DFT results

Crystal  Symmetry  Case  Method  Remark  Result  observed
Ge3C  P3m1  (11-20) slab, 3.6 Å thick film  optB88-vdW  -  E_vac − E_F 4.53 eV  -
wolframite InTaO4  P2/c  neutral Cu interstitial defect (Cu_{i}), relative to the pure elements, supercell of 24 atoms  PBEsol  doubtful: it includes the strain energy of another functional's geometry  defect formation energy 3.72 eV  -
CsRbPt3S4  Fmm2  -  PBE  -  calculated lowest direct bandgap 1.597 eV  -
Ag3Zn  -  (111)-oriented slab, thickness ~9 Å, Sn replacing the outermost Ag atoms  WC  -  E_vac − E_F 3.72 eV  -
tetragonal WO3  P4/ncc  (100) slab, 13.2 Å thick film  PBE  -  valence band maximum below the vacuum level 8.60 eV  -
Nb4CoSi  P4/mcc  (101) slab, 7.7 Å thick film  AM05  -  E_vac − E_F 3.74 eV  -
LaB5C  P4mm  (110) surface, 14.7 Å film  PBE  -  average nearest-neighbor distance 1.810 Å; slab thickness d between the centres of the outermost atoms 13.54 Å; minimum atomic pair distance r_min 1.555 Å  -
WAl5  P6322  (10-10) slab, 8.4 Å thick film  LDA  -  average nearest-neighbor distance 2.638 Å; slab thickness d between the centres of the outermost atoms 7.104 Å; minimum atomic pair distance r_min 2.569 Å  -
AlBN2  P3m1  -  PBE  -  E_form -0.92 eV atom⁻¹  -
In2PSb  P3m1  (11-20) slab, 17.8 Å thick film  PBEsol  doubtful: it includes the strain energy of another functional's geometry  specific surface energy 0.36 J/m2  -
Zn2Ti3O8  R-3m  neutral Zn-on-Ti antisite, 26-atom cell  PBEsol  doubtful: the moment doesn't fit the electron count, so bands are partly filled on this k-mesh  net spin magnetic moment per cell 1.839 μ_B; maximum spin magnetic moment on a single atom 0.258 μ_B  -
BiTaSe4  -  sheet  HSEsol  doubtful: the step to a band edge, which was taken from another method's bands, may not hold here  calculated electronic band gap 0.00 eV  -
ilmenite NaBiO3  -  (11-20) slab, 5.6 Å thick film  PBEsol  -  calculated electronic band gap 1.02 eV  bulk NaBiO3 (R-3): band gap = 2.53 eV
IrSbS  Pmn21  (100) slab, 9.6 Å thick film  PW91  doubtful: it includes the strain energy of another functional's geometry  specific surface energy 1.40 J/m2  -
HfTiS4  P2/m  sheet, 2 layers  HSEsol  doubtful: the step to a band edge, which was taken from another method's bands, may not hold here  calculated lowest direct bandgap 1.010 eV  -
Ga4PAs3  Pmm2  neutral vacant As site (Va_{As}) (site 2 of 2), relative to the pure elements, supercell of 32 atoms  PBEsol  doubtful  defect formation energy 3.32 eV  -
Al6As5P  Cm  (010) surface, 12.1 Å film  r2SCAN  -  valence band maximum below the vacuum level 5.67 eV  -
K2NaAu3Sb2  R-3m  -  PET-MAD-S 1.6 (machine-learned potential)  -  average volume per atom 29.4 Å³ per atom  -
LaYGeI2  R3m  two-dimensional structure, 1-layer  LDA  doubtful  electron affinity χ 4.81 eV  -
orthorhombic PtSi  Pnma  (100) surface, 11.2 Å film  r2SCAN  -  E_vac − E_F 5.03 eV  PtSi (Pnma): work function = 4.97 eV
MoRh  P-6m2  (11-20) slab, 4.1 Å thick film  PBEsol  -  average nearest-neighbor distance 2.531 Å; slab thickness d between the centres of the outermost atoms 2.590 Å; minimum atomic pair distance r_min 2.429 Å  -
CuSbPCl  P3m1  two-dimensional structure, thickness of 2 layers  PBEsol+D3  doubtful  E_vac − E_F 6.32 eV  -
Zr3Ta3Al2C4  P-3m1  neutral vacant Ta site (Va_{Ta}) (6-fold site), supercell size: 36 atoms  PBE  -  mean density of states in a window of roughly ±0.4 eV centred on E_F 0.379 states/eV per atom  -
Fe3NiB2  Fmm2  (110) slab, 7.2 Å thick film  PBEsol  -  mean density of states in a window of roughly ±0.2 eV centred on E_F 0.701 states/eV per atom; spin polarization near E_F -30.99 %; maximum spin magnetic moment on a single atom 2.637 μ_B  -
In2AlNAs2  Imm2  neutral H interstitial defect (H_{i}), supercell size: 30 atoms  PBEsol  -  mean density of states in a window of roughly ±0.4 eV centred on E_F 0.147 states/eV per atom  -
In2AlPSb2  Cm  (010) slab, 4.4 Å thick film  PBEsol  -  specific surface energy 0.47 J/m2  -
AgInS2  R-3m  (11-20) slab, 3.8 Å thick film  PBE  -  valence band maximum below the vacuum level 6.42 eV  -
Hf4AuCu  C2/m  -  PBE  -  average volume per atom 19.7 Å³ per atom  -
NbWO4  Cmmm  (100) surface, 3.5 Å film  LDA  -  E_vac − E_F 6.28 eV  -
In2GaAl2As5  R3m  (11-20) slab, 6.3 Å thick film  PBE  -  valence band maximum below the vacuum level 5.13 eV  -
GaBAsSb  R3m  (11-20) slab, 5.7 Å thick film  PBE  doubtful: it includes the strain energy of another functional's geometry  specific surface energy 0.70 J/m2  -
BiSbSe3  R3m  sheet, 1 layer  PBE+D3(BJ)  doubtful  electron affinity χ 4.90 eV  -